Crystal	Symmetry	Case	Method	Result
LiGeTaO5	P21/c	for T = 300 K	r²SCAN	lattice thermal conductivity (a) 7.5 W/(m K); lattice thermal conductivity (b) 4.2 W/(m K); lattice thermal conductivity (c) 6.7 W/(m K)
TiSrTeO6	P312	for T = 300 K	r²SCAN	frequency below which heat is carried (50%) 68 cm-1; frequency below which heat is carried (90%) 178 cm-1